With PBEsol on HSE06 geometries, we obtain for Rh_Ga in indium gallium zinc oxide (P2/m, no. 10) (Ga and Zn ordered in rows, charge +1, spin 1/2, about Cs symmetry, nucleus: In with 6 O at 2.16 to 2.23 Å, 4.98 Å from the atom with the most spin, mean of 2 alike) a quadrupole coupling eQVzz/h of ¹¹⁵In of 183 MHz and a net spin on the atom (in its Voronoi cell) of 0.000 electrons.

Calculations on Y_In in cubic indium sesquioxide (charge +1, spin 1/2, on the In site with 6 O at a mean 2.19 Å, about C2 symmetry, nucleus: In with 6 O at 2.12 to 2.26 Å, 2.26 Å from the atom with the most spin, mean of 2 alike) with PBEsol on HSE06 geometries yield a quadrupole coupling eQVzz/h of ¹¹⁵In of 151 MHz and a net spin on the atom (in its Voronoi cell) of -0.003 electrons.